Compound; Symmetry; Theory; (ρλ)_ab [10⁻¹⁶ Ω m²]; Product of resistivity and electron mean free path along the c direction [10⁻¹⁶ Ω m²]
Nb3Au; P4/mmm; WC; 9.431; 7.885
Ir3Rh; P4/mmm; DFT-PBEsol; 3.963; 4.306